Compound	Symmetry	System	Functional	Remark	Result
SnGeSi<sub>2</sub>O<sub>8</sub>	P2/m	+1.2% (001) biaxial strain	rigid-ion Morse (force field)	-	elastic strain energy 3.879 meV/atom; average in-plane stress (tensile positive) 5.419 GPa
Mo<sub>2</sub>SrBaO<sub>6</sub>	P4/mmm	-	DFT-PBEsol	-	cell parameter a 3.988 Å; c lattice constant 7.972 Å; crystal density 6.716 g/cm^3; mean nearest-neighbour (NN) spacing 2.149 Å; shortest bond length from O to its first coordination sphere 1.963 Å; first-shell O bond distance (max.) 2.023 Å
GaS	R-3m	+2.4% biaxial strain in the (0001) plane	SevenNet-0+D3(BJ) (machine-learned potential)	-	elastic strain energy 8.967 meV/atom; average in-plane stress (tensile positive) 2.585 GPa
CdW<sub>6</sub>SiSe<sub>6</sub>	P-6	-	WC	-	electronic DOS in a window of about ±0.4 eV centered on the Fermi energy 0.312 states/eV per atom
cadmium difluoride (CdF<sub>2</sub>)	-	2D slab	DFT-PBE	-	wavenumber of the lowest-lying optical phonon at the Brillouin zone centre (negative if imaginary) 227.0 1/cm
GaAl5N5As	P3m1	-	DFT (LDA)	-	electronic DOS in a window of about ±0.4 eV centered on the Fermi energy 0.096 states/eV per atom
ZnMgSe<sub>2</sub>	R3m	P = 3 GPa	PET-OMAD-S (machine-learned potential)	-	average volume per atom 23.0 Å³ per atom
Hf3Mo2CrN6	P3m1	-	SevenNet-l3i5 (machine-learned potential)	not the ground state	elastic constant C<sub>44</sub> 84.40 GPa; Poisson's ratio (Voigt–Reuss–Hill average) 0.310; longitudinal sound speed in the polycrystalline material 5.832 km/s; aggregate shear-wave velocity V<sub>S</sub> 3.058 km/s; Debye temperature (elastic) 460.2 K